Computed values

Formula & System & Method & Remark & Isotropic ⁶⁹Ga hyperfine interaction A$_{iso}$ [MHz] & Smallest-magnitude principal component of the ⁶⁹Ga HFC tensor [MHz] & ⁶⁹Ga hyperfine coupling A$_{yy}$ (intermediate-magnitude principal value) [MHz] & ⁶⁹Ga hyperfine tensor eigenvalue of greatest magnitude [MHz] \\
\hline
reduced-density amorphous InGaZnO$_{4}$ (ρ = 4.75 g cm⁻³) & Ga atom (neighbours O at 1.82, 1.84, 1.86 and 1.86 Å; nearest metal In at 2.95 Å; 3.3 Å from the defect) at an O vacancy holding one H (charge 0; as H on metal; the missing O was bonded to 2 In and 1 Ga; nearest metals Ga at 1.6 Å, In at 2.3 Å, In at 3.2 Å, Ga at 3.3 Å and In at 3.6 Å) & r²SCAN & not checked against measurements; a learned potential made the glass; this method's Ga and In couplings were 30 to 70% too small in two measured radicals; the isotropic part lacks core polarization; this form is never the stable one in HSE06 & 82.5 & 77.3 & 77.8 & 92.4 \\